First-principles data

Formula & Symmetry & System & Theory & Remark & Result \\
\hline
CaPS$_{3}$ & - & neutral P vacancy defect in a sheet, 40-atom cell & DFT-r2SCAN & doubtful & IP 4.7 eV \\
HfNbS$_{2}$Te$_{2}$ & P2/m & - & r2SCAN-L & - & electronic DOS in a window of about ±0.2 eV centered on the Fermi energy 0.547 states/eV per atom \\
HfZr$_{2}$TaN$_{4}$ & P-6m2 & neutral antisite Zr on the Hf sublattice, 32-atom cell, from the pure elements & DFT-r2SCAN & - & ΔE$_{f}$ 0.0 eV \\
Zr$_{4}$Rh$_{4}$Sb$_{3}$As & P-43m & - & DFT (LDA) & doubtful: it includes the strain energy of another functional's geometry & mixing enthalpy with respect to F-43m ZrRhSb and F-43m ZrRhAs 15.17 meV atom⁻¹ \\
KCaCl3 & Cmcm & Na substituting for Ca, 1 in 6 & DFT-r2SCAN & - & lattice constant a 4.081 Å; cell length b 13.19 Å; cell parameter along the c axis 10.21 Å; average distance from the impurity site to the 6 nearest atoms 2.815 Å; relative change in mean atomic volume -0.545 % \\
Mg$_{2}$PbSnSe$_{4}$ & Pmm2 & neutral Se vacancy defect (site 2 of 4), 32-atom cell, from the pure elements & DFT-PBEsol & - & ΔE$_{f}$ 2.3 eV \\
MnGaGe & P4/nmm & Sc replacing Mn, 1 in 8 & DFT-r2SCAN & doubtful: it includes the strain energy of another functional's geometry & ΔE$_{sub}$ -0.6 eV \\
PdCl2 & - & neutral Pd vacancy in a sheet, 36-atom cell, Pd-rich & DFT-PBEsol & - & ΔE$_{f}$ 2.0 eV \\
Ir3Co4 & I4/mmm & - & DFT-PBEsol & without LO-TO splitting & top zone-centre optical mode 271 cm⁻¹ \\
K$_{2}$CuCoH$_{6}$ & P-3m1 & - & SevenNet-l3i5 (machine-learned potential) & - & elastic stiffness c44 8.15 GPa; VRH Poisson's ratio 0.262; longitudinal acoustic velocity (polycrystalline average) 4.072 km s⁻¹; shear sound speed (polycrystalline) 2.312 km s⁻¹; Debye temperature from elastic constants 326.8 K \\
Hg2Zn3S4Se & I-4m2 & (100) surface, 5.9 Å film & DFT-HSE06 & - & IP 6.2 eV \\
NpPt$_{3}$ & P6$_{3}$/mmc & neutral Pt vacancy defect (site 1 of 2), 32-atom cell & PBEsol+D3(BJ)-ATM & - & electronic DOS in a window of about ±0.4 eV centered on the Fermi energy 1.994 states/eV per atom; spin polarisation of the electronic states near the Fermi level 91.52 %; M$_{tot}$ per cell 25.08 Bohr magnetons; maximum local spin moment 3.003 Bohr magnetons \\
Rb3NiF7 & P4/mbm & neutral Rb interstitial, 44-atom cell & DFT-r2SCAN & - & calculated HOMO-LUMO energy gap ΔE$_{HL}$ 0.000 eV \\
ZrRuIn (010) surface & Cmcm & 11.8 Å film & DFT-HSE06 & - & electronic DOS in a window of about ±0.2 eV centered on the Fermi energy 0.682 states/eV per atom \\
Ga$_{2}$Ti$_{2}$O$_{7}$ & P2$_{1}$/c & Cd replacing Ga, 1 in 8 & SOGGA & doubtful: it includes the strain energy of another functional's geometry & ΔE$_{sub}$ 3.7 eV \\
K$_{4}$AuBr$_{2}$Cl & P2/m & - & DFT (LDA) & - & ΔE$_{f}$ -1.6 eV per atom \\
WMoRu$_{3}$Co$_{3}$ & P-6m2 & Rh replacing Ru, 1 in 9 & AM05 & - & electronic DOS in a window of about ±0.4 eV centered on the Fermi energy 0.928 states/eV per atom \\
Mg$_{4}$Cd$_{4}$S$_{2}$AsTe$_{5}$ & C2 & far pair & DFT-HSE06 & doubtful: it includes the strain energy of another functional's geometry & defect pairing energy (negative when pairing is favourable) -0.048 eV \\
Mg$_{3}$MoN$_{4}$ & Pmn2$_{1}$ & - & DFT-HSE06 & - & calculated maximum gap around the Fermi energy 4.258 eV; calculated HOMO-LUMO energy gap ΔE$_{HL}$ 4.258 eV \\
AuCu$_{2}$Zn & I4/mmm & In replacing Au, 1 in 8 & PET-OMat-S (machine-learned potential) & - & ΔE$_{sub}$ 0.6 eV \\
zinc-blende CdS & F-43m & Ir replacing Cd, 1 in 16 & BLYP & - & M$_{tot}$ per cell 2.995 Bohr magnetons; maximum local spin moment 1.361 Bohr magnetons \\
ZrTa2Fe3 & P4/mmm & - & SevenNet-l3i5 (machine-learned potential) & without LO-TO splitting & top zone-centre optical mode 242 cm⁻¹ \\
anatase HfO$_{2}$ (110) surface & I4$_{1}$/amd & 7.0 Å film & DFT-PBEsol & - & surface energy 1.9 J m⁻² \\
ZrB$_{2}$ & P-3m1 & Na replacing Zr, 1 in 18 & DFT-r2SCAN & - & ΔE$_{sub}$ 4.5 eV \\
Si7C4Ge3 & R3 & N substituting for C (site 2 of 2), 6.25% N & r2SCAN+SOC & - & calculated maximum gap around the Fermi energy 0.816 eV; calculated HOMO-LUMO energy gap ΔE$_{HL}$ 0.000 eV \\
CsHS2O7 & P-1 & (001) surface, 8.6 Å film & DFT-PBEsol & - & electron affinity (EA) 1.7 eV \\
Ta$_{2}$CrB$_{2}$ & P4/mbm & Ti replacing Cr, 1 in 6 & rMS-RPBEl & - & electronic DOS in a window of about ±0.4 eV centered on the Fermi energy 0.303 states/eV per atom \\
W$_{2}$Mo$_{2}$CrC$_{5}$ & Amm2 & O replacing C (site 4 of 5), 1 in 25 & DFT-r2SCAN & - & ΔE$_{sub}$ -2.2 eV \\
VSb2Se4 & P-1 & Ti substituting for V (site 1 of 2), 1 in 4 & PBEsol+DMFT & - & largest local d moment surviving at long times in the paramagnet 3.008 Bohr magnetons; largest instantaneous d-shell magnetic moment 3.137 Bohr magnetons \\
Sr$_{2}$In$_{2}$O$_{5}$ & - & (100) thin film, about 14 Å thick (on the ordered crystal's own axes), with Ca for the outermost Sr & DFT-PBEsol & - & electron affinity (EA) 3.3 eV \\
trigonal Li$_{2}$ZrF$_{6}$ (11-20) surface & - & 10.0 Å film & r2SCAN+rVV10 & doubtful: the cell isn't fully relaxed & surface energy 0.8 J m⁻² \\
Rh$_{4}$Co & I4/m & - & DFT-r2SCAN & - & electronic DOS in a window of about ±0.2 eV centered on the Fermi energy 1.226 states/eV per atom; spin polarisation of the electronic states near the Fermi level -1.13 %; maximum local spin moment 2.240 Bohr magnetons \\